First-principles data

Task: estimate the TASK result for a missing Ge atom close to the HfO2/Ge(001) heterointerface (in Ge, 1.8 Å from interface 1 (upper Ge(001) face in contact with HfO2), site coordinated by 4 Ge) (remark: one site in one model; shallow levels aren't counted; the defect moves or rebonds away from this site; includes a wider rearrangement of the stack).
Answer: stable charge across the gap of Ge 2 e